IST in Immm, No. 71 by r2SCAN+rVV10 → bulk modulus K 53 GPa
Ti5GaSb3 in P6_3/mcm, No. 193, (11-22) surface plane by r²SCAN → surface energy γ 1.31 J m⁻²